HSE06 gives CaBi$_{4}$O$_{9}$ in Cmc2$_{1}$ a theoretical minimum direct band gap of 1.25 eV, a theoretical fundamental gap including spin–orbit effects of 1.09 eV and a crystal density of 8.32 g cm⁻³.

r2SCAN gives Ca$_{2}$MgBi$_{2}$ in Cmc2$_{1}$ a theoretical minimum direct band gap of 1.10 eV and a theoretical fundamental gap including spin–orbit effects of 0.31 eV.